Li$_{3}$AuTl$_{2}$ (P3m1) / DFT-r2SCAN / formation energy: -0.28 eV/atom
Ti3NbIn2C2 (P3m1) / DFT-r2SCAN / incompressibility: 148 GPa
foordite (tin niobate) / DD-RSH-CAM with spin-orbit coupling / calculated lowest direct band-to-band transition energy minus band gap in DD-RSH-CAM: 0.15 eV
ordered Mg$_{0.25}$Zn$_{0.75}$S (P$\bar{4}$3m) / HSEsol / formation energy: -1.11 eV/atom
Ba$_{2}$OTe (P4/nmm) / a thermal average over PBEsol's bands (fitted to HSE06's) / HSE06 conductivity effective mass of electrons: 0.397 m_e
Cs6HfS4 (P63mc) / r2SCAN+rVV10 / net magnetic moment μ: 0.00 μ_B/atom
BaSrCaP$_{2}$ (Cmc2$_{1}$) / TASK / TASK-calculated energy separation between the lowest direct gap and the fundamental gap: 0.00 eV
Mg$_{3}$IrO$_{6}$ (R$\bar{3}$) / DFT-r2SCAN / phonon mean-free-path at a normalised accumulated thermal conductivity of 0.5 at 300 K (Peierls–Boltzmann equation, r²SCAN): 41.8 nm / r2SCAN BTE 4ph share of heat-carrying phonon scattering at T = 300 K: 5.1 %
CaCdSeS (P3m1) / DFT-r2SCAN / atomic volume: 28.4 Å^3/atom
LS2 (Li$_{2}$Si$_{2}$O$_{5}$) (Ccc2), temperature: 300, carriers: electrons, doping: 19 / DFT-r2SCAN / electron drift mobility along the second-best axis at T = 300 K from AMSET: 94 cm2/V·s / relative contribution of polar optical phonons to electron scattering in the pure crystal at 300 K: 74 % / inverse electron lifetime due to polar phonons in the impurity-free crystal at 300 K: 24.6 per ps / AMSET-calculated mobility at 300 K for an electron concentration of 10¹⁹ cm⁻³: 43 cm2/V·s / σ (AMSET, n$_{e}$ = 10¹⁹ cm⁻³, T = 300 K): 68 S/cm / n-type PF_max at 300 K (AMSET, best axis): 3.3 μW/(cm K²)
Ho2O2(SO4) (C2/c) / the Bethe-Salpeter equation for an X-ray absorption spectrum (on r2SCAN's bands) (remark: at one of O's 3 sites) / σ$_{abs}$ at the first O K-edge XAS peak (BSE): 2.64 Mb
Ti$_{2}$Ta$_{5}$ (I4/mmm) / DFT-r2SCAN / net magnetic moment μ: 0.00 μ_B/atom
neptunium (Np) (Pnma) / DFT-r2SCAN / TD-DFT optical penetration depth δ$_{p}$ at λ = 30.4 nm: 10.5 nm / TD-DFT optical penetration depth δ$_{p}$ at λ = 58.4 nm: 4.9 nm / R(30.4 nm) from TDDFT: 5.03 % / R(58.4 nm) from TDDFT: 18.3 %
Ba$_{3}$CeTe$_{7}$ (Imm2) / r2SCAN+rVV10 / incompressibility: 33 GPa
wurtz-kesterite Li$_{2}$ZnSnS$_{4}$ / DFT-HSE06 / a-axis lattice thermal conductivity at 300 K (BTE, HSE06): 8.83 W/(m K) / lattice thermal conductivity κ$_{b}$ at 300 K from HSE06 BTE calculations: 7.75 W/(m K) / c-axis κ$_{l}$ at T = 300 K obtained by solving the BTE at the HSE06 level: 8.00 W/(m K) / phonon MFP at 50% of cumulative κ$_{L}$ at 300 K from the HSE06 Boltzmann transport equation: 112.7 nm / HSE06-BTE average κ$_{lat}$ at 300 K with no isotope scattering: 8.15 W/(m K) / proportion of heat-carrying phonon scattering due to 4-phonon interactions at 300 K (Peierls-Boltzmann equation, HSE06 hybrid functional): 10.5 %
MoTeSe (P$\bar{3}$m1) / r2SCAN+rVV10 / formation energy: -0.49 eV/atom